First-principles data

compound; case; method; remark; ⁵³Cr quadrupole coupling constant [MHz]
silicon-I; point defect Cr_Si, charge 0, spin 1, about Td symmetry, nucleus: Cr with 4 Si at 2.44 to 2.45 Å, part of the defect and with the most spin; DFT-HSE06; "not checked against measurements; may be spin-contaminated"; 0.00